O-deficient orthorhombic Pca2_1 ZrO₂ with uncompensated vacancies on 4.69% of the O sites, Zr₃₂O₆₁ supercell, zero stress by r2SCAN+rVV10 (remark: not checked against measurements) => mean static permittivity (at fixed strain) 25.0, mean optical permittivity 5.75, static permittivity along the long axis a (at fixed strain) 22.0, static permittivity along b (at fixed strain) 26.5, static permittivity along the polar axis c (at fixed strain) 26.4
the gas-phase dissociative electron attachment e⁻ + SiH2(py) → SiH(py) + H⁻, py: pyridine by CCSD(T)//ωB97X-D3(BJ) (remark: not checked against measurements) => thermochemical threshold energy at 0 K 2.35 eV
dried amorphous SiO₂ substrate with exposed, strained silicon sites and 1.4 × 10¹⁴ free OH groups per cm², Si atom (bonded to 3 C and N) of intact adsorbed SiMe3(NMe2), θ = 0.69 nm⁻² by r2SCAN on r2SCAN+rVV10 geometries (remark: one small patch, and a learned potential made the glass; the surface is metastable, as it has a lower form) => Bader charge of Si (ground state) 2.82 e, Bader charge of Si (with the core hole, counting its charge) 1.97 e, adsorbate's gain of Bader electrons with the core hole (which overstates the charge transfer) 0.09
[NiCl(OH)(H₂O)₄](aq), spin-1 octahedral complex by ωB97M-V/SMD//B3LYP-D4 with no outer waters => Wiberg bond order from Ni to Cl 0.22, Wiberg bond order from Ni to hydroxide 0.27, Wiberg bond order from Ni to water 0.14
β-phase Si₃N₄ (0001) surface with areal densities of 6.0 NH₂/nm² and 6.0 NH/nm², band of the free N-H stretch of hydrogen-bonded NH2 bonded to Hf and Si (one mode per cell) at the reacting site after the step N-H* + Hf(OMe)4 → N-Hf(OMe)3* + MeOH, 1.5 nm² per periodic cell by r2SCAN+rVV10 (remark: not checked against measurements; the product may have lower forms) => infrared intensity (per cell, field normal to the surface) 0.1 km/mol
gaseous VOF3⁺, doublet, cation of: trifluorooxovanadium by ωB97X-D3(BJ) => V-O distance 1.719 Å, V-F distance (center to ligand) 1.650 Å, smallest F-V-F angle 108 degrees, largest F-V-F angle 114 degrees, smallest F-V-O angle 106 degrees, largest F-V-O angle 109 degrees
anatase TiO₂(101) without adsorbates, ligand transfer O* + SF4 → O-SF3* + F*, which hands F to a top Ti atom (originally bonded to 5 O), 1.55 nm² slab cell by r2SCAN+rVV10 (remark: not checked against measurements; a ligand has nearly transferred in the adsorbed state) => adsorption energy before reaction (negative if bound) -1.11 eV
elementary step IrF₆* + * → IrF₅* + F* on Ir(111) by harmonic transition-state theory on RPBE//rev-vdW-DF2 => log10 of the forward rate constant in s⁻¹ (200 °C) 7.4, log10 of the forward rate constant in s⁻¹ (300 °C) 8.3, log10 of the forward rate constant in s⁻¹ (400 °C) 8.9, log10 of the backward rate constant in s⁻¹ (300 °C, per site at unit coverages) 5.3, log10 of the reaction probability per collision from the gas (300 °C) 0.0
second transition state in the aqueous cleavage of the Ga-P bond of GaCl2(H2O)-PH2 (a cluster model of GaP) by acid hydrolysis with H3O⁺, 3 further explicit waters, etchant at 1 mol/L, hydrolysis; at this point: Ga-P breaks by ωB97M-V/SMD//B3LYP-D4 => Ga-P Wiberg bond order (bond to the leaving group) 0.23, intrinsic atomic orbital charge on the central Ga 1.01 e, intrinsic atomic orbital charge on the leaving P 0.12 e
single gas-phase pair of neutral Ga and Hg atoms, lowest-lying state found, rV(r)/(Z_1Z_2) in atomic units by scalar-relativistic r2SCAN (remark: not checked against measurements) => screening function (1.4 Å apart) 0.00134, screening function (1.5 Å apart) 0.000921, screening function (1.6 Å apart) 0.000627, screening function (1.8 Å apart) 0.000278, screening function (2 Å apart) 0.000107, screening function (2.2 Å apart) 2.52e-05
amorphous InGaZnO₄ quenched at 270 K/ps, O atom (bonded to 1 In and 3 Ga; 2.96 Å from the defect) at interstitial H (charge -1; as H on metal; nearest metals Ga at 1.5 Å, Zn at 2.5 Å, In at 2.6 Å, Zn at 2.9 Å and In at 3.3 Å) by HSE06 on r2SCAN geometries (remark: such values missed their lab check; a learned potential made the glass; usually not the lowest form at this charge) => quadrupole coupling C_Q of ¹⁷O 3.27 MHz
OH-terminated m-HfO₂(-111) (terminal OH: 2.3 nm⁻², bridging OH: 2.3 nm⁻²), surface O atom (bonded to Hf, and to S of the adsorbate; accepting an H bond from O; 0.2 Å above the adsorbate-free surface's top heavy atom) beside reacted SOCl2 (split into ClOS (on Hf and O) and Cl (on Hf)), θ = 0.76 nm⁻² by HSE06 ΔSCF on r2SCAN+rVV10 geometries (remark: its lab check passed, but had no case like this; other products may be lower) => core-level O 1s binding energy (from the vacuum level of the adsorbate-free surface, calibrated to one measured line) 537.94 eV, core-level O 1s binding-energy shift (relative to the substrate's own line) 2.74 eV